* GaP (F-43m, #216), shear plane (111), shear direction [1-10], remaining stresses zero: PBEsol (remark: the same calculation in r2SCAN missed its lab check) ideal shear strength (first peak of the true stress) 7.76 GPa
* Zr (P63/mmc), in shear on (10-10) along [-12-10], other stresses relaxed: PBEsol (remark: the same calculation in r2SCAN missed its lab check) ideal shear strength (first peak of the true stress) 1.92 GPa
* GaSb (F-43m, #216), shear plane (111), shear direction [1-10], remaining stresses zero: HSE06 on r2SCAN geometries (remark: the same calculation in r2SCAN missed its lab check; a rough estimate, from a coarse k-mesh) ideal shear strength (estimated at r2SCAN's peak strain) 5.24 GPa
* RuO₂ (P4₂/mnm, #136), rutile type, shear system (001)[010], other stress components held at zero: RPBE (remark: the same calculation in r2SCAN missed its lab check) ideal shear strength (first peak of the true stress) 32.6 GPa
* NbN (Fm-3m, #225), shear plane (111), shear direction [-1-12], remaining stresses zero: r2SCAN (remark: this method missed its lab check; in r2SCAN the structure is unstable, or nearly so, even before it's strained; earlier instabilities weren't tested) ideal shear strength (first peak of the true stress) 25.2 GPa, ratio of the ideal strength to the shear modulus 0.189
* BP (F-43m, #216), shear plane (111), shear direction [-1-12], remaining stresses zero: HSE06 on r2SCAN geometries (remark: the same calculation in r2SCAN missed its lab check; a rough estimate, from a coarse k-mesh) ideal shear strength (estimated at r2SCAN's peak strain) 44.0 GPa
* BAs (F-43m, #216), (111)[11-2] shear at a constant hydrostatic pressure of 4 GPa, other stress components relaxed, stress and strain relative to the hydrostatic state: PBEsol (remark: not checked against measurements; another distortion may set in much earlier) ideal shear strength (first peak of the true stress) 18.6 GPa, engineering shear strain at the peak stress 45.5 %
* InP (F-43m), ordered alloy with Sb on 1 of 8 P sites, neutral In8P7Sb cell of symmetry F-43m, in shear on (111) along [11-2], other stresses relaxed: PBEsol (remark: not checked against measurements; earlier instabilities weren't tested) ideal shear strength (first peak of the true stress) 3.31 GPa, engineering shear strain at the peak stress 24.5 %, change in the ideal shear strength from the pure host's -16.8 %
* TiSi₂ (Cmcm, #63), C49 (a < c < b), (001)/[100] shear system, other stresses relaxed: RPBE (remark: the same calculation in r2SCAN missed its lab check; in r2SCAN an instability sets in before the peak) ideal shear strength (first peak of the true stress) 16.2 GPa
* RuSi (Pm-3m, #221), (110)[001] shear at a constant hydrostatic pressure of 4 GPa, other stress components relaxed, stress and strain relative to the hydrostatic state: PBEsol (remark: not checked against measurements; in r2SCAN an instability sets in before the peak) ideal shear strength (first peak of the true stress) 18.6 GPa, engineering shear strain at the peak stress 28 %
* AlN (P6₃mc, #186), ordered alloy with yttrium at a site fraction x = 1/4 on the aluminum sublattice, wurtzite-derived Al₃YN₄ cell in P3m1, no net charge, (0001) planes fully occupied by yttrium, shear loading along [-12-10] on (10-10), relaxed so that only the applied shear stress remains: r2SCAN (remark: not checked against measurements; the cell distorts with no load, and only one orientation of that was followed; a plane has slipped, so the cell is no longer wurtzite; earlier instabilities weren't tested) ideal shear strength (first peak of the true stress) 14.6 GPa, engineering shear strain at the peak stress 21 %, change in the ideal shear strength from the pure host's -26.8 %
* ZrSi₂ (Cmcm, #63), C49, cell axes c < a < b, shear loading in the (010)[100] system with the other stress components held at zero: RPBE (remark: the same calculation in r2SCAN missed its lab check) ideal shear strength (first peak of the true stress) 13.7 GPa
* Ga2O3 (R-3c), corundum-type structure, in shear on (0001) along [2-1-10], other stresses relaxed: RPBE (remark: the same calculation in r2SCAN missed its lab check) ideal shear strength (first peak of the true stress) 6.05 GPa